MACE-MPA-0 (machine-learned potential) predicts that Pd4Ag (001) (Immm, orthorhombic) (thickness t = 20.8 Å) has a surface energy of 1.55 J m-2.
HSE06 hybrid DFT gives a (110) surface slab of MgIrZn (around 9 angstroms thick, outermost magnesium swapped out for cadmium) a WF of 4.52 eV.
r2SCAN meta-GGA predicts that a vanadium dopant on a Nb site in NbMnFeAl (F-43m, cubic) (1-in-8 replacement) (remark: doubtful) has a ΔE_sub of -0.11 eV.
DFT (PBEsol) gives the (100) surface of In4AlN5 (I-4m2) (6.9 Å film) (remark: doubtful: the cells may differ in a second way, such as a distortion that only some of them made, so their differences needn't come from the stated change) an ionisation energy of 5.33 eV.
HSE06 hybrid DFT predicts that Sc_Y⁰ in YSc2Rh3 (P4/mmm, tetragonal) (24-atom simulation cell) has a density of states within about 0.4 eV of the Fermi energy of 0.295 states/eV per atom.
DFT (PBEsol) predicts that Li4SO (P4/mmm, tetragonal) has a highest Gamma-point phonon wavenumber of the calculated cell of 651.0 cm-1.
r2SCAN meta-GGA gives V_Au⁰ (10-fold site) in MgAu5As (P4/mmm, tetragonal) (28-atom simulation cell) a mean outward NN displacement Δr around the defect of -0.051 Å and a maximum atomic displacement in the host lattice of 0.151 Å.
SOGGA gives NiPS (010) (P2_1/c, monoclinic) (thickness t = 5.5 Å) a density of states within about 0.2 eV of the Fermi energy of 0.831 states/eV per atom.
HSE06 hybrid DFT predicts that SrZnAsF (100) (P4/nmm, tetragonal) (thickness t = 8.1 Å) has an average distance from each atom to its closest neighbor of 2.438 Å, a geometric slab thickness excluding atomic radii of 6.377 Å and a separation of the closest pair of atoms of 2.374 Å.
HSE06 hybrid DFT gives RbCuTe3 (001) (C2/c, monoclinic) (thickness t = 15.4 Å) (remark: doubtful: it includes the strain energy of another functional's geometry) a surface energy of 0.18 J m-2.
HSEsol gives WMo2Cr (F-43m, cubic) (remark: doubtful) a net spin moment of 0.00 Bohr magnetons per atom.
DFT (PBEsol) gives Ba_Sr in Sr2Mg4SnGe3 (C222, orthorhombic) (1-in-6 replacement) (remark: doubtful) a density of states within about 0.4 eV of the Fermi energy of 0.192 states/eV per atom.